Within DFT (r2SCAN), BaPbRu2O6 (P3m1) is found to have a cell volume per atom of 14.8 Å3/atom.